Computed values

| Crystal | Symmetry | Case | Method | Remark | Result |
|---|---|---|---|---|---|
| orthorhombic Sn2ZnO3 | Pmmn, orthorhombic | - | HSE06 | - | calculated largest gap near E_F 1.434 eV; calculated highest occupied to lowest unoccupied eigenvalue gap 1.434 eV |
| cubic AgInSn | F-43m, cubic | (110) slab, 11.7 Å thin film | WC | - | work function 4.12 eV |
| trigonal MgPb2S2Se | P-3m1, trigonal | neutral antisite Pb on the S sublattice, 24-atom supercell | r²SCAN+rVV10 | doubtful: the moment doesn't fit the electron count, so bands are partly filled on this k-mesh | total spin magnetic moment of the cell 1.889 Bohr magnetons; largest single-site spin moment (m_max) 0.462 Bohr magnetons |
| tetragonal MgMn2Rh3 | P4/mmm, tetragonal | neutral vacant Rh site (14-fold site), 24-atom supercell, referenced to the pure elements | PBEsol | - | formation enthalpy 2.46 eV |
| tetragonal VW3Cr4 | P4/mmm, tetragonal | (110) slab, 8.4 Å thin film | HSEsol | - | electronic DOS in a window of about ±0.2 eV centered on the Fermi energy 0.551 states/eV per atom |
| monoclinic Sr3Pt4Ge2 | C2/m, monoclinic | (001) slab, 8.5 Å thin film | HSEsol | - | work function 3.71 eV |
| tetragonal magnesium germanide (Mg2Ge) | P4/nmm, tetragonal | Cd at the Mg position (12-fold site), on 1 of 16 sublattice sites | LDA | doubtful: it includes the strain energy of another functional's geometry | energy of substitution 0.36 eV |
| orthorhombic RhPt2B | Pmmn, orthorhombic | (100) slab, 5.6 Å thin film | HSE12s | doubtful: the cells may differ in a second way, such as a distortion that only some of them made, so their differences needn't come from the stated change | work function 5.31 eV |
| monoclinic MgSc2TaN4 | P2/m, monoclinic | Mo at the Ta position, on 1 of 4 sublattice sites | r2SCAN | - | electronic DOS in a window of about ±0.4 eV centered on the Fermi energy 0.166 states/eV per atom |
| monoclinic KScTi2O6 | C2/c, monoclinic | (001) slab, 8.8 Å thin film | HSE06 | - | calculated VBM–CBM gap 4.92 eV |
| trigonal TiSiC2 | P3m1, trigonal | - | r2SCAN | - | atomic volume 11.7 Å³ per atom |
| BaGe3 | I4/mmm | neutral C interstitial, 32-atom cell, from the pure elements | SevenNet-l3i5 (machine-learned potential) | - | formation enthalpy 1.73 eV |
| orthorhombic U4Co3PtSn2 | Amm2, orthorhombic | - | PBEsol | doubtful: the cell and its end members may not have kept one structure | mixing energy relative to U2Co2Sn and U2Pt2Sn in the P4/mbm structure 12.98 meV per atom |
| monoclinic Nb2Mo2CN3 | P2/m, monoclinic | (110) slab, 10.2 Å thin film | HSE06 | - | electronic DOS in a window of about ±0.2 eV centered on the Fermi energy 0.306 states/eV per atom |
| YMn4Al8 | I4/mmm | Fe substituting for Mn, 12.5% Fe | r2SCAN | - | electronic DOS in a window of about ±0.4 eV centered on the Fermi energy 0.472 states/eV per atom; DOS spin polarization near E_F -38.92 %; total spin magnetic moment of the cell 20.18 Bohr magnetons; largest single-site spin moment (m_max) 2.977 Bohr magnetons |
| Cr2Ir | Fd-3m | Sb substituting for Cr, 1 in 16 | HSEsol | - | electronic DOS in a window of about ±0.4 eV centered on the Fermi energy 0.529 states/eV per atom |